First-principles data

[MS0] cadmium telluride, Nb(Cd), 6.25% Nb-doped (remark: doubtful: the moment doesn't fit the electron count, so bands are partly filled on this k-mesh): total spin moment per cell = 2.751 μ_B, maximum site-projected spin moment = 1.725 μ_B
[DFT-r2SCAN] InGa₄N₅ (Imm2, orthorhombic), C(N) (next to 2 Ga and 2 In), site fraction 1/15: total spin moment per cell = 1 μ_B, maximum site-projected spin moment = 0.420 μ_B